First-principles data

Task: estimate the transition-state theory on optB88-vdW//r2SCAN+rVV10 (no better than guessing on published processes) result for the initial uptake of tricarbonyl(trimethylenemethane)ruthenium after the inhibitor 3-hexyne (100 Pa; a full layer wherever it stays) on clean C54-type TiSi2(001) in comparison with amorphous SiO2 at a surface OH concentration of 4.1 per nm² (precursor gas at 10 Pa) (remark: r2SCAN+rVV10 missed its lab check on sticking probabilities; first steps on ideal surfaces, not a film's selectivity; one patch of a glass that a learned potential made; the limits are for a further step that takes 1 s or no time; the reference surface relaxed to a lower form; the slab has a lower form; this approach missed its lab check on selectivity; uptake on TiSi2(001) is rough).
Answer: lower limit of log10 of the uptake rate on TiSi2(001) over that on SiO2 at 150 °C -15.7, lower limit of log10 of the uptake rate on TiSi2(001) over that on SiO2 at 250 °C -15.5, lower limit of log10 of the uptake rate on TiSi2(001) over that on SiO2 at 350 °C -15.2, log10(r_TiSi2(001)/r_SiO2) upper bound (150 °C) -12.7, log10(r_TiSi2(001)/r_SiO2) upper bound (250 °C) -8.3 and log10(r_TiSi2(001)/r_SiO2) upper bound (350 °C) -5.0